Simulation summary

formula, space group, system, functional, remark, result
ZrO2 (polar orthorhombic Pca2₁) doped with Y on 6.25% of the cation sublattice and charge-balanced by vacancies on 1.56% of O sites, -, "zero stress, single Zr30Y2O63 SQS cell, homogeneous polarization switching with polar and spacer layers interchanged", r2SCAN+rVV10, not checked against measurements, "switching barrier 32.9 meV per formula unit; energy of the reversed state relative to the start, with the dopants left in place 16.2 meV per formula unit; spontaneous polarization (half the charge switched along c) 47.4 μC/cm²"
the aqueous equilibrium [Co(H2O)6]³⁺ + C2H8N2 ⇌ [Co(C2H8N2)(H2O)4]³⁺ + 2 H2O, -, "ligand, in any protonation state: ethylenediamine", ωB97M-V/SMD//B3LYP-D4 with 12 explicit outer waters, this method missed its lab check; the method's mean absolute error on like measurements is 1.8 log units; a structure keeps a stray imaginary mode, log10 of the binding constant at 25 °C 21.7; standard Gibbs energy of reaction at 25 °C -124.0 kJ/mol
IrAl, "Pm-3m, cubic", "free-standing (110) slab, 0.64 nm thick,, 3 atomic planes, ordered array of 7.9 N adatoms per nm² on the upper surface, at 300 K, current flow in the [1-10] direction", PBEsol on rescaled r2SCAN geometries, not checked against measurements, ballistic conductance per width 5.70 G₀/nm; ballistic conductance per cross-sectional area 0.696 ×10¹⁵ S/m²; ratio to the bulk's ballistic conductance per area 2.17; ratio to the bulk's conductivity (at the same constant relaxation time) 1.11; ratio to the clean film's ballistic conductance (along the same crystal direction) 0.805
"Si(100)(2×1)-H, one H atop each dimer atom", -, "etch step (*Si)2(*SiH)SiH + MeOH(g) → (*Si)2(*SiH)Si(OCH3) + H2(g) (MeOH replacing H), A = 1.18 nm² per surface cell", rev-vdW-DF2//r2SCAN+rVV10, r2SCAN+rVV10 missed its lab check on barriers, "activation barrier (from the adsorbed state) 1.39 eV; transition-state energy (relative to the separated reactants) 1.13 eV; reverse barrier (from the adsorbed products) 1.94 eV; overall barrier (largest rise from any state to a later one, desorption included) 1.39 eV"
the gas-phase dissociation SiH(NMe2)2 → SiH(NMe2) + NMe2, -, -, ωB97M-V//ωB97X-D3(BJ), not checked against measurements, bond dissociation energy at 0 K 2.07 eV
solid In3(C2H6Sb)3(Me)6 (C2H6Sb has SMILES [CH3][Sb-][CH3]), -, P21/c molecular crystal with 4 formula units in the primitive unit cell, rev-vdW-DF2, "this method missed its lab check on differences between like compounds; melting and decomposition are ignored; this method overstates metal-organics' vapor pressures, on average over tenfold; a very soft mode may overstate the entropy and pressure; this functional's sublimation energies depend on the pseudopotentials", log10 of the vapor pressure in Pa (25 °C) -3.0; log10 of the vapor pressure in Pa (50 °C) -1.0; log10 of the vapor pressure in Pa (100 °C) 2.2; log10 of the vapor pressure in Pa (150 °C) 4.7; sublimation temperature at a vapor pressure of 1 Torr 371 K
glassy Ga2O3, -, "Ga atom (bonded to 5 O; 3.70 Å from the defect) at interstitial H (charge -1; as H on metal; nearest metals Ga at 1.6 Å, Ga at 2.1 Å, Ga at 2.8 Å, Ga at 2.8 Å and Ga at 3.5 Å)", r²SCAN, "not checked against measurements; a learned potential made the glass; usually not the lowest form at this charge; without the cell's charged background, about 0.2 eV higher per unit of positive charge; with the core hole its sign may differ", initial-state Ga 1s binding-energy shift (relative to its element's mean in the defect-free film) -0.29 eV; initial-state Ga 1s binding-energy shift (relative to the same atom without the defect) -0.13 eV
gas-phase dissociative ionization e⁻ + GaMe3(CO) → GaMe2(CO) + CH3⁺ + 2 e⁻, -, -, CCSD(T)//ωB97X-D3(BJ), not checked against measurements, thermochemical threshold energy at 0 K 12.91 eV